First-principles data

Crystal  Method  Energy from the start [eV]
Si supercell with 3 As inserted, 4 Si deleted and a net charge of +1 (structure no. 223952)  Ours   (PBEsol)  0.10